Simulation summary

Formula & Space group & Method & Main component Vzz of the EFG tensor at In [×10²¹ V/m²] & (Vxx − Vyy)/Vzz at the In site & Magnitude of CQ(In) [MHz] & max. NQR freq. (In) [MHz] \\
\hline
tetragonal Mg2RhIn & P4/mmm, tetragonal & r²SCAN & 1.41 & 0.00 & 26.2 & 4.37 \\